MS0 predicts that Hf substituting for Y in Mg4LaY (F-43m) (1 in 8) (remark: doubtful: it includes the strain energy of another functional's geometry) has a substitution energy of 1.64 eV. r2SCAN+SOC gives Ag_Mg in MgRhZn (I4mm) (1/9 substitution) (remark: doubtful) a substitution energy of 0.70 eV. DFT (PBEsol) gives S_N (next to 3 Hf and 3 Sc) in Sc₄Hf₃TaN₈ (R3̄m) (1/16 substitution) a substitution energy of 2.62 eV. vdW-DF-C09 gives Hf substituting for Pd in kotulskite (PdTe) (P63/mmc) (1 in 16) (remark: doubtful: it includes the strain energy of another functional's geometry) a substitution energy of -0.62 eV. AM05 predicts that Cs substituting for Rb in Rb2TeO2F4 (I4/m) (1 in 8) (remark: doubtful: it includes the strain energy of another functional's geometry) has a substitution energy of -0.03 eV. DFT (r2SCAN) gives Ni_Cu (site 1 of 3) in Cu₅In (Cmmm) (1/30 substitution) a substitution energy of -0.12 eV. DFT (r2SCAN) gives W_V (next to 3 Ge and 7 Si) in V₂Mo₂Ge₃Si₅ (Amm2) (1/6 substitution) a substitution energy of 0.29 eV. DFT (r2SCAN) predicts that P substituting for O in antiperovskite Sr3SnO (Pm-3m) (1 in 7) has a substitution energy of 4.96 eV. MACE-MPA-0 (machine-learned potential) gives Nb_La in orthorhombic lanthanum gallate (1/8 substitution) a substitution energy of 5.00 eV. DFT (PBEsol) predicts that Ga_Sb in ScNi₂Sb (Fm3̄m) (1/8 substitution) has a substitution energy of -0.04 eV. WC gives Si_Ga (site 3 of 3) in InGa₅P₆ (Pmm2) (1/10 substitution) (remark: doubtful: it includes the strain energy of another functional's geometry) a substitution energy of 1.14 eV. DFT (r2SCAN) predicts that Sb_S (site 1 of 3) in La₃NiInS₇ (P6₃) (1/14 substitution) (remark: not the ground state) has a substitution energy of 4.21 eV. hybrid DFT (HSE06) predicts that Lu_Sr in Sr-åkermanite (strontium magnesium disilicate) (P4̄2₁m) (1/8 substitution) (remark: doubtful: it includes the strain energy of another functional's geometry) has a substitution energy of 2.39 eV. r2SCAN+SOC gives Cd_Sb in Ti₁₀Al₃Sb₃ (P6̄2m) (1/6 substitution) a substitution energy of 2.12 eV. hybrid DFT (HSE06) predicts that Te_V in palmierite-type strontium orthovanadate (1/4 substitution) has a substitution energy of 8.03 eV. MACE-MPA-0 (machine-learned potential) gives Sb_Ta (site 2 of 2) in Ta₂WMoSe₈ (P3m1) (1/6 substitution) (remark: doubtful: it includes the strain energy of another functional's geometry) a substitution energy of 3.46 eV. PET-OMat-S (machine-learned potential) predicts that Al_Ge in Fe₅Ge₃ (P6₃/mcm) (1/12 substitution) has a substitution energy of -0.32 eV. hybrid DFT (HSE06) predicts that Cd substituting for Hg in Mg2HgSe3 (Cc) (1 in 6) has a substitution energy of -0.93 eV. MACE-MPA-0 (machine-learned potential) predicts that Lu_Y in Mg₃YPd₄ (P4/mmm) (1/4 substitution) has a substitution energy of -0.30 eV. DFT (r2SCAN) gives Au_Zn in CaZn₂Ga₃ (P6/mmm) (1/12 substitution) a substitution energy of -0.65 eV. rVV10 gives Si_Ga (site 3 of 4) in Ga₄SeS₃ (P6̄m2) (1/32 substitution) a substitution energy of 1.57 eV. DFT (PBEsol) gives Sn substituting for Mg in MgCN2 (R-3m) (1 in 8) a substitution energy of 4.15 eV. DFT (r2SCAN) gives P_S (next to 6 Y) in SrY₂S₃ (P3̄m1) (1/12 substitution) a substitution energy of 0.37 eV. DFT (r2SCAN) gives Pb_Ag in KAgSe (P4/nmm) (1/8 substitution) a substitution energy of 1.32 eV. DFT (r2SCAN) gives Si substituting for Ga in MgGa3 (Pm-3m) (1 in 24) a substitution energy of 0.70 eV. DFT (PBEsol) predicts that Ta substituting for Y (16-fold site) in Y3Cu7Zn2 (C2/m) (1 in 9) has a substitution energy of 1.70 eV. SevenNet-l3i5 (machine-learned potential) predicts that Cl_S (next to 3 Sn) in WSn₃S₄Se₄ (R3m) (1/8 substitution) has a substitution energy of -0.74 eV. rev-vdW-DF2 predicts that Pd substituting for Pt in La6Ir2PtNi (R3) (1 in 4) (remark: doubtful: it includes the strain energy of another functional's geometry) has a substitution energy of 0.66 eV. TM gives Cl_O in pyrite iridium oxide (1/16 substitution) (remark: doubtful: it includes the strain energy of another functional's geometry) a substitution energy of 2.90 eV. DFT (r2SCAN) predicts that Zn_Si (4-fold site) in La₂Pt₄InSi₃ (C222) (1/9 substitution) has a substitution energy of 0.01 eV. DFT (r2SCAN) gives Sr substituting for In in InTe (Fm-3m) (1 in 16) a substitution energy of -2.50 eV. DFT (PBEsol) gives Mg_Mo (site 1 of 2) in molybdenum mononitride (P31c) (1/24 substitution) (remark: doubtful: a reported test of magnetic order or of stability may not show what is said of it) a substitution energy of -0.33 eV.